Simulation summary

LiSCN (lithium rhodanide) (#62) was studied in r2SCAN, where its G-modulus equals 13 GPa and its E equals 32 GPa.
Within r2SCAN, Gd16Bi15GaO48 (R3) is found to have a G-modulus of 37 GPa and an E of 95 GPa.
HfAgGa2 (#123) was studied in r2SCAN, where its G-modulus equals 56 GPa and its E equals 146 GPa.
AgAl5 (#164) was studied in r2SCAN, where its G-modulus equals 30 GPa and its E equals 81 GPa.
Within r2SCAN, rock salt lanthanum monoselenide is found to have a G-modulus of 34 GPa and an E of 88 GPa.
Within r2SCAN+rVV10, Hg3Cd8OsTe12 (P1) is found to have a G-modulus of 12 GPa and an E of 33 GPa.
UMg3Ir4 (#123) was studied in r2SCAN, where its G-modulus equals 51 GPa and its E equals 139 GPa.
Within r2SCAN+rVV10, ordered NdTe0.2Se0.8 (#12) is found to have a G-modulus of 32 GPa and an E of 85 GPa.
Within r2SCAN+rVV10, Cd4TeSe3 (Pmm2) is found to have a G-modulus of 14 GPa and an E of 39 GPa.
Within r2SCAN+U, GaTi7F24 (#2) is found to have a G-modulus of 26 GPa and an E of 54 GPa.
MnCuZn6 (#123) was studied in r2SCAN, where its G-modulus equals 39 GPa and its E equals 104 GPa.
Within r2SCAN, PaPt8 (I4/mmm) is found to have a G-modulus of 54 GPa and an E of 151 GPa.
CuCd2GaTe4 (#82) was studied in r2SCAN+rVV10, where its G-modulus equals 19 GPa and its E equals 51 GPa.
LaPtSn2 (#71) was studied in r2SCAN+rVV10, where its G-modulus equals 44 GPa and its E equals 115 GPa.
Within r2SCAN, AcMg3Zn2 (#191) is found to have a G-modulus of 23 GPa and an E of 60 GPa.
Li9BaPd3 (#12) was studied in r2SCAN, where its G-modulus equals 12 GPa and its E equals 32 GPa.